LAK run on Ba2TlPCl2 (space group P-6m2) finished: harmonic mean of the directional hole effective masses = 3.882 mₑ